First-principles data

Calculations on polar orthorhombic (Pca21) HfO2 with Be on 3.12% of the cation sites and compensating vacancies on 1.56% of the O sites ((111) film at -2% biaxial strain, one quasi-random Hf31BeO63 cell, lowest unconstrained path found for polarization reversal in 32 formula units) with r²SCAN+rVV10 (remark: not checked against measurements) yield an energy barrier to polarisation reversal, ΔEb of 36.1 meV per formula unit.
With LDA, we obtain for polar orthorhombic (Pca21) HfO2 with Gd on 6.25% of the cation sites and compensating vacancies on 1.56% of the O sites ((111) film at 0% biaxial strain, one quasi-random Hf30Gd2O63 cell, uniform polarization reversal with the polar and spacer layers swapping roles) (remark: not checked against measurements) an energy barrier to polarisation reversal, ΔEb of 58.9 meV per formula unit, a total energy change on polarization reversal with the dopant configuration frozen of 19.6 meV per formula unit and a spontaneous polarisation along c, taken as half the switched charge of 51.2 μC/cm2.
Calculations on polar orthorhombic (Pca21) Hf0.5Zr0.5O2 with uncompensated vacancies on 1.56% of the O sites ((001) film at 0% biaxial strain, one quasi-random Hf16Zr16O63 cell, uniform polarization reversal with the polar and spacer layers swapping roles) with PBEsol (remark: not checked against measurements) yield an energy barrier to polarisation reversal, ΔEb of 61.4 meV per formula unit, a total energy change on polarization reversal with the dopant configuration frozen of 7.8 meV per formula unit and a spontaneous polarisation along c, taken as half the switched charge of 54.8 μC/cm2.
Calculations on wurtzite-type ZnS with cadmium substituted on 8.33% of the cation sites (no applied stress, one quasirandom Zn₄₄Cd₄S₄₈ supercell, lowest-energy route found for polarity inversion of 48 f.u., path unconstrained) with HSE06 on r²SCAN+rVV10 geometries (remark: not checked against measurements) yield an energy barrier to polarisation reversal, ΔEb of 70.1 meV per formula unit.